Calculated properties

| compound | space group | case | functional | result |
|---|---|---|---|---|
| Ga3P2As | P3m1 | - | DFT (PBEsol) | calculated lowest direct bandgap 1.180 eV |
| barium strontium tin oxide Ba3SrSn4O12 | Pmm2, #25 | uniaxially strained by -2.4% along [100] | MACE-MPA-0 (machine-learned potential) | volume 14 Å^3/atom |